[transition-state theory on rev-vdW-DF2//r2SCAN+rVV10] Pt(111) (clean surface), reaction Hf(NMe2)4 → C8H23HfN4* + H* (by C-H scission; Hf(NMe2)4 = tetrakis(dimethylamido)hafnium) at a full inhibitor layer of (dimethylamino)trimethylsilane (bound by SiMe3(NMe2) → SiC5H14N* + ½ H2; 1.8 per nm²), supercell area 1.67 nm², p_gas = 10 Pa (remark: not checked against measurements; from a constrained structure, not a true saddle; with estimated vibrations): Ea(from adsorbed state, 250 °C) in the Arrhenius rate law = 0.68 eV, log10 of the first-order rate constant for reaction of the adsorbed species, in s⁻¹, at 250 °C = 2.7, log10 of the back-reaction rate constant in s⁻¹ at 250 °C = 11.5, log10 of the reaction probability at 250 °C = -11.6
[transition-state theory on rev-vdW-DF2//r2SCAN+rVV10] Cu2O(100) with 5.6 bridging OH per nm² (a model of copper's native oxide), reaction O-H* + Hf(NMe2)4 → O-Hf(NMe2)3* + HNMe2 (Hf(NMe2)4 = tetrakis(dimethylamido)hafnium) at a full inhibitor layer of aniline (bound by aniline + OH* → C6H6N* + H2O; 4.2 per nm²), less one molecule per cell,, 1.43 nm² cell, gas at 10 Pa (remark: not checked against measurements; with estimated vibrations): Ea(from adsorbed state, 250 °C) in the Arrhenius rate law = 1.62 eV, log10 of the first-order rate constant for reaction of the adsorbed species, in s⁻¹, at 250 °C = -6.9, log10 of the back-reaction rate constant in s⁻¹ at 250 °C = 10.0, log10 of the reaction probability at 250 °C = -19.6